Calculated properties

Q: What does r²SCAN give for BiAlTeO6 (P-31c)?
A: The mean electron mass is 0.51 electron masses.

Task: estimate the r²SCAN result for SrIn2P2 (P6_3/mmc).
Answer: mean electron mass 0.11 electron masses

Task: estimate the r²SCAN result for Bi12PoO20 (I23).
Answer: mean electron mass 0.67 electron masses

Task: estimate the r²SCAN result for Tl5SbO5 (Cmc2_1).
Answer: mean electron mass 0.87 electron masses

Q: What does r²SCAN+rVV10 give for Sr3H4S5 (P-3m1)?
A: The mean electron mass is 0.86 electron masses.

Task: estimate the r²SCAN result for RbAgCl2 (Cmcm).
Answer: mean electron mass 0.44 electron masses

Task: estimate the r²SCAN result for CuAlSi2As4 (Pc).
Answer: mean electron mass 0.32 electron masses

Q: What does r²SCAN+rVV10 give for CsSb2Br7 (I4/mmm)?
A: The mean electron mass is 0.21 electron masses.